HfPt4Se9Te in P3m1, #156, +1.6% biaxial strain in the (0001) plane; GFN1-xTB (tight binding) (remark: doubtful: it relaxed to a cell whose proportions differ from the given one's by over 8%); N(E) within ~0.4 eV of EF: 0.613 states/eV per atom; E(ε) − E(0): 2.693 meV per atom; mean in-plane stress (negative in compression): 1.426 GPa
Hg7Se5Te2 in R-3m, #166; r2SCAN (remark: doubtful); N(E) within ~0.4 eV of EF: 0.395 states/eV per atom